First-principles data

Within RPBE, Ga2Zn10Ni8MgGe3 (space group Cm, No. 8) (remark: +1.44 eV on another face) is found to have an adsorption energy of O less that of CO by RPBE of 0.70 eV.
InPtPdNa2 (space group Cc, No. 9) was studied in RPBE (remark: +1.93 eV on another face), where its adsorption energy of O less that of CO by RPBE equals 2.28 eV.